Ga₂Mg₃N₄ [C2/m, monoclinic] | r2SCAN | volume: 11.2 Å³ per atom
Ni2Sb2Te5 [C2/m] | r²SCAN+rVV10 | volume: 25.5 Å³ per atom